{"compound": "cadmoselite (CdSe)", "method": "revPBE", "electronic contribution to the dielectric constant": 7.51, "experiment": "electronic permittivity 6.2"}